Calculated properties

According to transition-state theory on rev-vdW-DF2//r2SCAN+rVV10, the reaction Hthd → thd* + H* (by O-H scission; Hthd = 2,2,6,6-tetramethyl-3,5-heptanedione (enol)) on amorphous Al2O3 with 7.2 OH per nm² (2.22 nm² cell, gas at 10 Pa) (remark: this method missed its lab check on sticking probabilities; one patch of a glass that a learned potential made; the product can fall back, so it assumes a further step that takes 1 s; the slab has a lower form; with estimated vibrations) has a log10(r$_{net}$ / s⁻¹) per site at 150 °C, competing reactions neglected of -11.6, a log10(r$_{net}$ / s⁻¹) per site at 250 °C, competing reactions neglected of -12.4, a log10(r$_{net}$ / s⁻¹) per site at 350 °C, competing reactions neglected of -12.9 and a log10(r$_{net}$ / s⁻¹) per site at 450 °C, competing reactions neglected of -13.3.

According to transition-state theory on r2SCAN+rVV10, the reaction OH* + CF3COOH → O2CCF3* + H2O on methyl-functionalized amorphous SiO$_2$ (model of SiOCH) with 2.8 Si-CH$_3$/nm² and 1.4 OH/nm² (surface cell area 1.45 nm², p = 10 Pa) (remark: this method missed its lab check on sticking probabilities; one patch of a glass that a learned potential made; the slab may have a lower form) has a log10(r$_{net}$ / s⁻¹) per site at 150 °C, competing reactions neglected of -4.3, a log10(r$_{net}$ / s⁻¹) per site at 250 °C, competing reactions neglected of -3.8, a log10(r$_{net}$ / s⁻¹) per site at 350 °C, competing reactions neglected of -3.3 and a log10(r$_{net}$ / s⁻¹) per site at 450 °C, competing reactions neglected of -3.0.

According to transition-state theory on optB88-vdW//r2SCAN+rVV10, the reaction HfCp(NMe2)3 → C11H22HfN3* + H* (by C-H scission; HfCp(NMe2)3 = (cyclopentadienyl)tris(dimethylamido)hafnium) at a full inhibitor layer of 1-hexyne (bound by BuCCH → C6H9* + ½ H2; 6.3 per nm²), less one molecule per cell, on bare Ru(0001) slab (surface cell area 1.57 nm², p = 10 Pa) (remark: not checked against measurements; from a constrained structure, not a true saddle; the final products' energy is unknown; with estimated vibrations) has a log10(r$_{net}$ / s⁻¹) per site at 150 °C, competing reactions neglected of -60.3, a log10(r$_{net}$ / s⁻¹) per site at 250 °C, competing reactions neglected of -50.1 and a log10(r$_{net}$ / s⁻¹) per site at 350 °C, competing reactions neglected of -43.1.

At the transition-state theory on r2SCAN+rVV10 level, the reaction [C6H5S]* + Ru(tmm)(CO)3 → [C6H5S]Ru(tmm)(CO)2* + CO (Ru(tmm)(CO)3 = tricarbonyl(trimethylenemethane)ruthenium) at a full inhibitor layer of benzenethiol (bound by PhSH → C6H5S* + ½ H2; 5.4 per nm²) on bare Cu(111) slab (surface cell area 1.48 nm², p = 10 Pa) (remark: not checked against measurements; from a constrained structure, not a true saddle; the final products' energy is unknown; with estimated vibrations) shows a log10(r$_{net}$ / s⁻¹) per site at 150 °C, competing reactions neglected of -110.0, a log10(r$_{net}$ / s⁻¹) per site at 250 °C, competing reactions neglected of -89.1 and a log10(r$_{net}$ / s⁻¹) per site at 350 °C, competing reactions neglected of -74.9.